Simulation summary

Si (P63/mmc), prismatic stacking fault on (11-20), with a shift of 1/2[1-101] by r2SCAN meta-GGA (remark: not checked against measurements) → fault energy per unit area 585 mJ/m²
amorphous InGaZnO4, O atom (bonded to 2 In and 1 Ga; 2.95 Å from the defect) at an O vacancy (charge 0; the missing O was bonded to 1 In and 3 Zn; nearest metals In at 1.6 Å, Zn at 1.8 Å, Zn at 2.2 Å, Zn at 2.6 Å and In at 3.2 Å) by r2SCAN meta-GGA (remark: such values missed their lab check; a learned potential made the glass) → oxygen-17 quadrupolar coupling C_Q -3.29 MHz, η (EFG) 0.71